Calculated properties

ωB97M-V//ωB97X-D3(BJ) run on gaseous Hf(MeCp)2(OMe)⁺, cation of: methoxobis(methylcyclopentadienyl)hafnium finished: ground-state spin multiplicity = 1
ωB97M-V//PBE0-D3(BJ) run on gaseous Fe(hfac)2, hfac: hexafluoroacetylacetonato finished: ground-state spin multiplicity = 5
ωB97M-V//PBE0-D3(BJ) run on gaseous OsO (remark: spin-orbit coupling is treated only roughly; a ground state's spin is unsure) finished: ground-state spin multiplicity = 5
ωB97M-V//ωB97X-D3(BJ) run on gaseous TaClBr2⁻, anion of: dibromochlorotantalum finished: ground-state spin multiplicity = 4
ωB97M-V//ωB97X-D3(BJ) run on gaseous RuO2F⁺, cation of: fluorodioxoruthenium (remark: a ground state's spin is unsure) finished: ground-state spin multiplicity = 3
ωB97M-V//ωB97X-D3(BJ) run on gaseous LuI2⁺, cation of: lutetium diiodide finished: ground-state spin multiplicity = 1
ωB97M-V//ωB97X-D3(BJ) run on gaseous MnMe2, name: dimethylmanganese finished: ground-state spin multiplicity = 6
ωB97M-V//ωB97X-D3(BJ) run on gaseous Co(CO)⁻, anion of: carbonylcobalt (remark: spin-contaminated) finished: ground-state spin multiplicity = 3
ωB97M-V//ωB97X-D3(BJ) run on gaseous SnMe⁻, anion of: methyltin finished: ground-state spin multiplicity = 3
ωB97M-V//ωB97X-D3(BJ) run on gaseous Ir(N2), name: (dinitrogen)iridium finished: ground-state spin multiplicity = 2
ωB97M-V//PBE0-D3(BJ) run on gaseous Sn(thd)2, thd: 2,2,6,6-tetramethyl-3,5-heptanedionato finished: ground-state spin multiplicity = 1
ωB97M-V//ωB97X-D3(BJ) run on gaseous CoHCl2⁻, anion of: dichlorohydridocobalt finished: ground-state spin multiplicity = 4